First-principles data

formula & system & theory & remark & Fermi level above the 4H-SiC VBM at which charge states 0 and -1 have equal formation energy [eV] \\
\hline
interstitial H near the interfaces of SiO2 on 4H-SiC(0001) and (000-1) & 4.1 Å into the amorphous SiO2 from interface 2, the C face, (000-1), of 4H-SiC against SiO2, bonded to 1 O at charge +1, bonded to 1 Si at charge -1 & r2SCAN meta-GGA & one site in one model; a metastable level in HSE06; the same calculation in HSE06 missed its lab check & 1.71 \\